Simulation summary

NaCu4Si2 in R-3m, rhombohedral by r2SCAN+rVV10 → density 5.19 g/cm³, energy above competing phases 105 meV/atom, cohesive energy 3.87 eV/atom, states at Fermi level 0.48 per eV per atom
Rb3Co2O5 in Ama2, orthorhombic by r2SCAN+U → theoretical least direct gap 1.83 eV